First-principles data

BaTiTeO6 in Pnma; DFT (r2SCAN); total magnetic moment per atom: 0.00 μB/atom
HfTiC2 in R-3m; DFT (PBEsol); total magnetic moment per atom: 0.00 μB/atom
Mg3MnO4 in Cmmm; r2SCAN+U; total magnetic moment per atom: 0.00 μB/atom
PdTiTa2(PO4)6 in R3; r2SCANh; total magnetic moment per atom: 0.00 μB/atom
SrY2HfSe6 in C2/m; r2SCAN+rVV10; total magnetic moment per atom: 0.00 μB/atom
Pd4B in C2/c; DFT (r2SCAN); total magnetic moment per atom: 0.00 μB/atom
Ti2MoB4C in R-3m; DFT (r2SCAN); total magnetic moment per atom: 0.00 μB/atom
Cd6InO8 in Fm-3m; DFT (r2SCAN) (remark: the magnetic order is undecided); total magnetic moment per atom: 0.00 μB/atom